{"formula": "Pt adatom on suspended single-layer 1H-MoS2 with a single Re_Mo substitution", "xc": "HSE06+rVV10 on r2SCAN+rVV10 geometries", "remark": "not checked against measurements; the top is a crossing of two electronic states; a lower state that displaces an atom of the sheet isn't counted", "barrier to cross the sheet from its most stable binding site [eV]": 3.13}